Calculated properties

DFT-LDA gives Heusler HfPd2Sn (remark: without LO-TO splitting) a highest Γ-point phonon frequency of 149 cm⁻¹. CHGNet 0.3.0 (machine-learned potential) gives Ba3Mn2O5 (Immm) (on the lattice of Ba3Cu2O5) (remark: without LO-TO splitting) a highest Γ-point phonon frequency of 456 cm⁻¹. r²SCAN+rVV10 predicts that PdTeO3 (#11) (-1% (001) biaxial strain) (remark: without LO-TO splitting) has a highest Γ-point phonon frequency of 698 cm⁻¹. r²SCAN gives ordered In0.2Ga0.2Al0.6N (#44) (remark: without LO-TO splitting) a highest Γ-point phonon frequency of 811 cm⁻¹. PET-OMat-S (machine-learned potential) gives Sc2HfN (#71) (+2.4% (001) biaxial strain, out-of-plane dimension fixed) (remark: without LO-TO splitting) a highest Γ-point phonon frequency of 467 cm⁻¹. HSE gives Zr3RhCu2Al3 (P-62m) (remark: without LO-TO splitting) a highest Γ-point phonon frequency of 357 cm⁻¹. GGA-PBEsol gives KLiS (#129) (remark: without LO-TO splitting) a highest Γ-point phonon frequency of 410 cm⁻¹. PET-OMat-S (machine-learned potential) predicts that W4Al3 (#139) (remark: without LO-TO splitting) has a highest Γ-point phonon frequency of 366 cm⁻¹.